Calculated properties

1. Y3BiO3 (C2/m), at 300 K: r2SCAN frequency below which heat is carried in 100 nm grains (50%) 54 cm-1, frequency below which heat is carried in 100 nm grains (90%) 219 cm-1
2. Sr3AgBiO6 (R-3c), at 300 K: r2SCAN frequency below which heat is carried in 100 nm grains (50%) 66 cm-1, frequency below which heat is carried in 100 nm grains (90%) 232 cm-1
3. Ba$_2$CrTaO$_6$ (Fm$\bar{3}$m), at 300 K: r²SCAN+U frequency below which heat is carried in 100 nm grains (50%) 97 cm-1, frequency below which heat is carried in 100 nm grains (90%) 343 cm-1
4. delafossite LuAgO$_2$ (R$\bar{3}$m), at 300 K: r2SCAN frequency below which heat is carried in 100 nm grains (50%) 90 cm-1, frequency below which heat is carried in 100 nm grains (90%) 207 cm-1
5. Rb$_3$Sr$_2$UO$_6$ (C2/m), at 300 K: r²SCAN+U frequency below which heat is carried in 100 nm grains (50%) 71 cm-1, frequency below which heat is carried in 100 nm grains (90%) 383 cm-1
6. Ru2HfSi (Fm-3m), at 600 K: r2SCAN frequency below which heat is carried in 100 nm grains (50%) 124 cm-1, frequency below which heat is carried in 100 nm grains (90%) 221 cm-1
7. LaNiO$_2$(O$_2$) (P$\bar{1}$), at 600 K: r²SCAN+U frequency below which heat is carried in 100 nm grains (50%) 85 cm-1, frequency below which heat is carried in 100 nm grains (90%) 309 cm-1
8. Mg2SiO4 (P-3m1), at 600 K: r2SCAN frequency below which heat is carried in 100 nm grains (50%) 152 cm-1, frequency below which heat is carried in 100 nm grains (90%) 469 cm-1
9. Tl$_2$Pt$_2$O$_7$ (Fd$\bar{3}$m), at 600 K: r2SCAN frequency below which heat is carried in 100 nm grains (50%) 69 cm-1, frequency below which heat is carried in 100 nm grains (90%) 317 cm-1
10. LaYO$_2$Te (I4mm), at 600 K: r2SCAN frequency below which heat is carried in 100 nm grains (50%) 87 cm-1, frequency below which heat is carried in 100 nm grains (90%) 399 cm-1
11. CuVO$_3$F (P$\bar{1}$), at 600 K: r2SCAN frequency below which heat is carried in 100 nm grains (50%) 107 cm-1, frequency below which heat is carried in 100 nm grains (90%) 448 cm-1
12. Ga$_2$(SeO$_4$)$_3$ (R$\bar{3}$), at 300 K: r2SCAN frequency below which heat is carried in 100 nm grains (50%) 51 cm-1, frequency below which heat is carried in 100 nm grains (90%) 193 cm-1
13. CdCl2-type NiI$_2$, at 600 K: r²SCAN+U+rVV10 frequency below which heat is carried in 100 nm grains (50%) 57 cm-1, frequency below which heat is carried in 100 nm grains (90%) 94 cm-1
14. Ga$_2$Se$_3$ (I4$_1$md), at 300 K: r²SCAN+rVV10 frequency below which heat is carried in 100 nm grains (50%) 41 cm-1, frequency below which heat is carried in 100 nm grains (90%) 144 cm-1
15. Ba$_2$Bi$_2$O$_7$ (Imma), at 600 K: r2SCAN frequency below which heat is carried in 100 nm grains (50%) 54 cm-1, frequency below which heat is carried in 100 nm grains (90%) 274 cm-1
16. Ba$_3$MgGeN$_4$ (Pnna), at 300 K: r2SCAN frequency below which heat is carried in 100 nm grains (50%) 58 cm-1, frequency below which heat is carried in 100 nm grains (90%) 364 cm-1
17. Li$_2$ThP$_2$ (P$\bar{3}$m1), at 600 K: r2SCAN frequency below which heat is carried in 100 nm grains (50%) 70 cm-1, frequency below which heat is carried in 100 nm grains (90%) 216 cm-1
18. Ir$_2$S$_3$ (R$\bar{3}$c), at 300 K: r2SCAN frequency below which heat is carried in 100 nm grains (50%) 96 cm-1, frequency below which heat is carried in 100 nm grains (90%) 156 cm-1
19. CaN (C2/m), at 600 K: r2SCAN frequency below which heat is carried in 100 nm grains (50%) 107 cm-1, frequency below which heat is carried in 100 nm grains (90%) 258 cm-1
20. Sn$_3$As$_4$ (P$\bar{4}$3m), at 300 K: r²SCAN+rVV10 frequency below which heat is carried in 100 nm grains (50%) 51 cm-1, frequency below which heat is carried in 100 nm grains (90%) 114 cm-1
21. GeS$_2$ (Ibam), at 600 K: r²SCAN+rVV10 frequency below which heat is carried in 100 nm grains (50%) 103 cm-1, frequency below which heat is carried in 100 nm grains (90%) 238 cm-1
22. Ba3FeUS6 (R-3c), at T = 300 K: r²SCAN+rVV10 frequency below which heat is carried in 100 nm grains (50%) 43 cm-1, frequency below which heat is carried in 100 nm grains (90%) 135 cm-1
23. LaScS$_3$ (Pnma), at 300 K: r2SCAN frequency below which heat is carried in 100 nm grains (50%) 72 cm-1, frequency below which heat is carried in 100 nm grains (90%) 260 cm-1
24. Ge(TeO$_3$)$_2$ (P2$_1$/c), at 600 K: r2SCAN frequency below which heat is carried in 100 nm grains (50%) 56 cm-1, frequency below which heat is carried in 100 nm grains (90%) 143 cm-1